Calculated properties

At the rev-vdW-DF2 level, the band of the antisymmetric Mo-Cl stretch of Cl bonded to Mo (mixed with the motion of the slab's own bonds; 2 modes per cell) at the reacting site after the step Si-H* + MoOCl4 → Si-MoOCl3* + HCl on H/Si(100)-(2×1) at 1 ML coverage (one H on each dimerized Si) (1.2 nm² cell) (remark: the product may have lower forms) shows a mean length of the stretching bonds of 2.315 Å.